Q: What does r2SCAN give for rhombohedral CaHf₄S₈ (space group R-3m)?
A: The stiffness matrix element C11 is 144 GPa, the stiffness matrix element C12 is 31.5 GPa, the stiffness matrix element C13 is 20.8 GPa, the stiffness matrix element C33 is 51.1 GPa, the stiffness matrix element C44 is 23.4 GPa and the stiffness matrix element C14 is -7.8 GPa.